Simulation summary

DFT-r2SCAN gives Ga4AlB3P8 (Pmm2, No. 25) an E_f of -0.32 eV/atom.